DFT results

* Sc6InN7 (space group R-3m, #166): SevenNet-0 (machine-learned potential) formation energy -1.64 eV/atom
* ZrHf2TiS8 (space group C222, #21): TPSS (remark: doubtful: it includes the strain energy of another functional's geometry) formation energy -1.40 eV/atom
* Ge3Si (space group R3m, #160): DFT (PBEsol) (remark: doubtful: it includes the strain energy of another functional's geometry) formation energy 0.01 eV/atom
* ScGaSi2O7 (space group C2, #5): SevenNet-l3i5 (machine-learned potential) formation energy -2.72 eV/atom